Calculations on KInS$_{2}$ (space group R-3m, no. 166) with HSE06 yield a theoretical min. direct gap of 3.11 eV.

Calculations on Ni$_{4}$Si$_{3}$P$_{9}$ (space group R3, no. 146) with r2SCAN yield a net transport spin polarization along the majority-spin direction of 0.0 %, a smallest unscreened plasma frequency for any polarisation direction of 2.06 eV, a largest plasma energy ħω_p along any direction of 2.44 eV, a resistivity–MFP product of 30.2 10⁻¹⁶ Ω m², a ρλ along the best axis of 24.2 10⁻¹⁶ Ω m² and a ρλ figure of merit along the least favorable axis of 34.5 10⁻¹⁶ Ω m².

With HSE06, we obtain for Ca$_{2}$SbH (space group Cmcm, no. 63) a cell volume per atom of 24.2 Å³/atom.

With self-consistent phonons (a learned potential corrected by r2SCAN, on DFT's structure as the potential relaxed it when warm), we obtain for rubidium hexafluorozirconate (Rb$_{2}$ZrF$_{6}$) (space group P-3m1, no. 164) (temperature: 300) a dynamical stabilization temperature (SCPH, r2SCAN-corrected potential) of 0.0 K.